DFT results

[r2SCAN with semicore states] InGaZnO₄ in a low-density amorphous state at 5.53 g/cm³, In atom (bonded to 5 O at 2.07 to 2.20 Å), quenched structure 5, no defects (remark: such values missed their lab check, which had only other elements; a learned potential made the glass): quadrupole coupling C_Q of ¹¹⁵In = 189 MHz